According to PBEsol, FeCrAs (P4/nmm) (remark: doubtful) has a volume of 12.4 Å³/atom.

According to LDA, a (001)-oriented surface of WGeSi (Cmcm) (4.6 Å film) has a density of states within about 0.2 eV of the Fermi level of 0.908 states/eV per atom.

According to PBE+D3(BJ), ordered WS0.5Se1.5 (P2/m) has a computed smallest direct gap of 1.139 eV.

According to PBE+D3(BJ), an atomically thin sheet of rhombohedral Sb2Se3 (1 layer) has a hole mass (harmonic mean over directions) of 0.589 m_e.

At the HSE06@PBE level, Cd3SSe2 (I-4m2) shows a computed widest gap near the Fermi level of 1.580 eV and a computed gap between filled and empty levels of 1.580 eV.

At the r2SCAN level, a (10-11)-oriented surface of TiO2 (P6_222) (3.9 Å film) shows an electron affinity of 4.72 eV. In the lab, TiO2 (phase not stated) shows an electron affinity of 4 eV.

According to r2SCAN, a neutral vacant Sb site (next to 3 Al and 1 Ga) in AlGa2PSb2 (P3m1) (24-atom cell) has a mean outward shift of the defect site's first shell of neighbours of -0.214 Å and a largest shift of a host atom of 0.404 Å.

According to PBEsol, a (0001)-oriented surface of dhcp Ag (11.7 Å film) has a density of states within about 0.2 eV of the Fermi level of 0.287 states/eV per atom.

At the PBE level, Ba replacing Sr in tetragonal perovskite HfSrO3 (1 in 8) shows a computed widest gap near the Fermi level of 4.064 eV and a computed gap between filled and empty levels of 4.064 eV. As measured, undoped HfSrO3 (cubic perovskite, Pm-3m) has a band gap of 6.1 eV.

At the WC level, a (111)-oriented surface of AgAl3 (Pm-3m) (9.4 Å film) (remark: doubtful: it includes the strain energy of another functional's geometry) shows a surface energy of 0.74 J/m2.

According to HSE06@PBE, a (11-20)-oriented surface of Ca2SbCl (P3m1) (6.9 Å film) has an ionization potential of 4.18 eV.

At the PBEsol level, a (11-20)-oriented surface of ordered Ga0.2Al0.8Sb (R3m) (8.7 Å film) shows a mean distance to the nearest neighbour of 2.656 Å, a distance between the film's outermost nuclei of 7.172 Å and a shortest distance between two atoms of 2.631 Å.